Computed values

Compound, Symmetry, System, Functional, Remark, Result, experiment
MgHg4S4Se, "R3m, No. 160", "(0001) biaxial strain, ε = -0.8%", CHGNet 0.3.0 (machine-learned potential), without LO-TO splitting, highest Γ-point phonon frequency 318 cm⁻¹, -
Al2SiTe, "I-42d, No. 122", +1.5% shear deformation between [001] and [100], DFT (r2SCAN), -, lowest ω_opt(Γ) (< 0 if imaginary) 81.04 cm⁻¹, -
Ta2Fe3Ni, "R-3m, No. 166", -, DFT (PBEsol), -, S-wave velocity of the polycrystalline material 3.161 km/s; Debye temperature (elastic) 452.0 K, -
Mg2CdZnO4, "Cm, No. 8", -, DFT (PBEsol), -, static εr 8, -
Cd5Cu, "Pmmm, No. 47", -, DFT (r2SCAN), -, DOS within ~0.2 eV of EF 0.276 states/eV per atom; orientationally averaged unscreened plasma frequency 9.139 eV; direction-averaged ρλ 8.942 10⁻¹⁶ Ω m², -
CsLiPdF6, "P312, No. 149", -, SCAN, -, computed minimum vertical band gap 3.146 eV, -
Cd6SeSTe4, "C2, No. 5", -, DFT (PBEsol), doubtful: it relaxed to a cell whose proportions differ from the given one's by over 8%, heat of formation -0.4 eV atom⁻¹, -
Sr3ZnN2O, "P4/mmm, No. 123", cell parameters taken from Ba3ZnN2O, WC, -, computed minimum vertical band gap 0.531 eV, -
Pt2AgGa, "P4/mmm, No. 123", -, hybrid DFT (HSE06), -, DOS within ~0.4 eV of EF 0.186 states/eV per atom, -
TaVC, "Cm, No. 8", -, DFT (PBEsol), without LO-TO splitting, highest Γ-point phonon frequency 772 cm⁻¹, -
FrPtF6, "R-3m, No. 166", "(0001) biaxial strain, ε = -1%", DFT (PBEsol), -, DOS within ~0.2 eV of EF 1.602 states/eV per atom; elastic strain energy 0.064 meV atom⁻¹; average in-plane stress (tensile positive) -0.169 GPa, -
CuAgGa2Br8, "C2, No. 5", 4.5 GPa, DFT (PBEsol), -, volume per atom 24 A^3/atom, -
Cd4S2SeTe, "I-4, No. 82", -, rSCAN, -, harmonic mean of the directional hole effective masses 0.291 m0, -
Ni2CuIn, "I-4m2, No. 119", -, PET-OMat-S (machine-learned potential), -, lowest ω_opt(Γ) (< 0 if imaginary) 127.8 cm⁻¹, -
In4Sb3As, "P3m1, No. 156", -, DFT (r2SCAN), "metallic, and in good metals electrons carry most of the heat; the lattice part leaves out scattering by electrons, so may be too high", "lowest ω_opt(Γ) (< 0 if imaginary) 29.41 cm⁻¹; orientation-averaged phonon thermal conductivity at room temperature 10.35 W m-1 K-1; κL (⊥ c, 300 K) 10.78 W m-1 K-1; c-axis κ_lat at room temperature 9.494 W m-1 K-1; Tr(κL)/3 at room temperature with zero isotopic mass variance 10.38 W m-1 K-1", -
NaCeSe2, "R-3m, No. 166", -, DFT (LDA), -, total magnetic moment per atom 0.2 μB per atom, -
Sc3Pt2Ga, "P4/mmm, No. 123", -, MACE-MPA-0 (machine-learned potential), -, lowest ω_opt(Γ) (< 0 if imaginary) 61.75 cm⁻¹, -
Y3As2Bi, "P-3m1, No. 164", -, DFT (PBEsol), -, DOS within ~0.2 eV of EF 0.240 states/eV per atom; modulus of rigidity (Hill average) 42.43 GPa; Hill-averaged Young's modulus 107.0 GPa; elastic stiffness coefficient c11 124.6 GPa; elastic stiffness coefficient c12 38.79 GPa; elastic stiffness coefficient c13 57.69 GPa, -
Nb2S5, "Fdd2, No. 43", -, DFT (r2SCAN), doubtful: this method may have relaxed the cell to another structure than the given one, lowest ω_opt(Γ) (< 0 if imaginary) -67.02 cm⁻¹; average ε∞ 4.937, -
Ti3Zn2NiInAl2, "Amm2, No. 38", -, DFT (PBEsol), -, incompressibility 125 GPa, -
Ti2HgCl4, "C2/m, No. 12", 2 GPa, PET-OMAD-S+D3(BJ) (machine-learned potential), without LO-TO splitting, highest Γ-point phonon frequency 398 cm⁻¹, -
In3Al4P4As3, "R3m, No. 160", -, DFT (r2SCAN), -, calculated density 4.005 g/cm^3; mean nearest-neighbour (NN) spacing 2.448 Å; length of lattice vector a 4.059 Å; unit-cell parameter c 69.82 Å; average distance from the Al site to its 4 nearest neighbors 2.448 Å, -
AlB2N3, "P6_3mc, No. 186", "(0001) biaxial strain, ε = -1%", DFT (PBEsol), -, elastic strain energy 3.432 meV atom⁻¹; average in-plane stress (tensile positive) -7.230 GPa, -
Cd5ZnSe6, "P3m1, No. 156", -, BEEF-vdW, -, volume per atom 29 A^3/atom, -
NaGaSSe, "I2_12_12_1, No. 24", -, DFT (LDA), -, volume per atom 23 A^3/atom, -
Hf3MoC4, "Pm-3m, No. 221", -, DFT (r2SCAN), -, DOS within ~0.2 eV of EF 0.329 states/eV per atom; modulus of rigidity (Hill average) 197.6 GPa; Hill-averaged Young's modulus 477.8 GPa; elastic stiffness coefficient c11 557.6 GPa; elastic stiffness coefficient c12 131.8 GPa; elastic stiffness coefficient c44 188.0 GPa, -
Hg2Zn3S2Te3, Imm2, +1% uniaxial strain along [100], Stillinger-Weber (force field), -, lowest ω_opt(Γ) (< 0 if imaginary) 38.53 cm⁻¹, -
tantalum diselenide, "R-3m, No. 166", -, r²SCAN+D3(BJ), -, lowest ω_opt(Γ) (< 0 if imaginary) 148.3 cm⁻¹, -
ZnBiBr, "Cmcm, No. 63", -, r²SCAN+D3(BJ), -, volume per atom 31 A^3/atom, -
NbW2RuC4, "Cmm2, No. 35", -, DFT (r2SCAN), -, intrinsic resistivity at 300 K 30 micro-ohm cm, -
magnesium metasilicate, "C2/m, No. 12", -, DFT (r2SCAN), -, computed minimum vertical band gap 5.797 eV, "MgSiO3 (enstatite, Pbca): band gap = 8.8 eV (300 K, normal-incidence specular reflectance)"
Sr2Ir2InSi, "P4mm, No. 99", -, PET-OMat-S (machine-learned potential), -, modulus of rigidity (Hill average) 34.41 GPa; Hill-averaged Young's modulus 82.26 GPa; elastic stiffness coefficient c11 136.3 GPa; elastic stiffness coefficient c12 26.69 GPa; elastic stiffness coefficient c13 19.80 GPa; elastic stiffness coefficient c33 48.77 GPa, -